Task: estimate the mBEEF result for a sheet of Cu2TeCl6 [R-3] (2 layers).
Answer: ionisation energy 6.2 eV

Q: What does LDA give for CsBeF3 (001) [P2_12_12_1, #19] (19.4-Å-thick slab)?
A: The ionisation energy is 7.5 eV.